Computed values

ordered Sc$_{0.5}$Al$_{0.25}$In$_{0.25}$N (Pmm2, no. 25), -2.4% biaxial strain parallel to (001), zero out-of-plane strain by DFT-PBEsol (remark: doubtful) => electron effective mass m* 0.52 mₑ
HfZr3O8 (P-4m2), +1.5% biaxial strain in the (001) plane, other dimensions held by DFT-PBE => electron effective mass m* 0.87 mₑ
spinel CdY2Se4 (Fd-3m), +1.5% shear strain between [110] and [001] by DFT-PBEsol => electron effective mass m* 0.14 mₑ
ordered ZnTe$_{0.25}$Se$_{0.75}$ (P$\bar{4}$3m, no. 215) by PBEsol+D3 => electron effective mass m* 0.08 mₑ
MoO3, sheet, +0.75% biaxial strain in its plane by DFT-PBE => electron effective mass m* 0.74 mₑ
wurtzite AlN (P6$_3$mc, no. 186), +1% (10$\bar{1}$0) biaxial strain by DFT-PBEsol => electron effective mass m* 0.29 mₑ
Ba3 Hf1 O9 Pb2 (Amm2, no. 38) by DFT-PBEsol (remark: doubtful: the gap is so narrow that the bands may be inverted) => electron effective mass m* 0.15 mₑ
N11 Si6 Y3 (P4bm, no. 100) by mBJ => electron effective mass m* 2.15 mₑ